Computed values

Crystal & Space group & System & Theory & Calculated band gap E$_{g}$ [eV] & experiment \\
\hline
dolomite (CaMgC$_{2}$O$_{6}$) & - & external pressure of 3 GPa & SCAN & 5.86 & - \\
AuCu3-type LaPd$_{3}$ & - & (001) in-plane biaxial strain of -1.2% & DFT (PBE) & 0.00 & unstrained LaPd3 (Pm-3m): band gap = 0 eV (a metal, no gap) \\
antifluorite lithium sulfide & - & external pressure of 15 GPa & HSE06@PBE & 4.10 & - \\
zinc-blende cadmium selenide & - & [001] axis strained uniaxially by -2.4% & PW91 & 0.42 & unstrained CdSe (zincblende, F-43m): band gap = 1.7 eV (300 K) \\
ordered Sc$_{0.5}$Al$_{0.5}$N & No. 115 & (100) in-plane biaxial strain of +1.5% & HSEsol & 3.36 & - \\
ordered Mg$_{0.5}$Zn$_{0.5}$O & No. 156 & (0001) in-plane biaxial strain of -1% & HSE06@PBE & 3.60 & Mg0.5Zn0.5O (alloy): band gap = 4.5 eV (film, metastable solid solution) \\
half-Heusler TiRhSb & F-43m & - & HSE06 hybrid DFT & 1.53 & - \\
Ti$_{3}$CdC & No. 221 & - & DFT (PBE) & 0.00 & - \\
zinc-blende cadmium sulfide & No. 216 & (111) in-plane biaxial strain of -2.25% & HSE06@PBE & 2.00 & unstrained CdS (sphalerite, F-43m): band gap = 2.42 eV (298 K) \\
LiYTe$_{2}$ & No. 166 & - & HSE06@PBE & 1.53 & - \\
YCdGe & P63/mmc & - & r2SCAN+D3(BJ)-ATM+SOC & 0.00 & - \\
rock-salt sodium iodide & - & - & DFT (PBE) & 3.57 & band gap = 5.9 eV (300 K, Tl-activated scintillator) \\
rutile tin dioxide & No. 136 & - & PBE0 & 3.48 & band gap = 3.6 eV (tetragonal) \\
zinc telluride (ZnTe) & No. 216 & - & HSE06@PBE & 2.21 & band gap = 2.2 eV (cubic, 298 K) \\
YInN2 & P-4m2 & - & PBE0 & 2.25 & - \\
antifluorite sodium selenide & - & (001) in-plane biaxial strain of +2% & GW (G0W0 from PBE) & 3.55 & - \\
ScLiS$_{2}$ & No. 156 & - & PBE0 & 3.70 & - \\
W$_{7}$Ti & No. 115 & - & DFT (PBE) & 0.00 & - \\
BeSSe$_{4}$ & No. 82 & - & HSE06 hybrid DFT & 0.00 & - \\
zinc-blende cadmium telluride & No. 216 & external pressure of 1.5 GPa & r2SCAN meta-GGA & 1.27 & CdTe (F-43m) at ambient pressure: band gap = 1.45 eV (bulk) \\
sphalerite (zinc sulfide) & - & external pressure of 9 GPa & AM05 & 2.58 & ZnS (zincblende, F-43m) at ambient pressure: band gap = 3.8 eV (direct) \\
boron nitride (BN) & No. 194 & - & DFT-LDA & 1.78 & BN (hexagonal, P63/mmc): band gap = 6.4 eV (approximate) \\
rock-salt strontium sulfide & No. 225 & under uniaxial strain of +1% in the [001] direction, other dimensions fixed & optB86b-vdW & 2.43 & unstrained SrS (rock salt, Fm-3m): band gap = 4.3 eV (indirect) \\
LaRuC & No. 129 & - & DFT (PBEsol) & 0.00 & - \\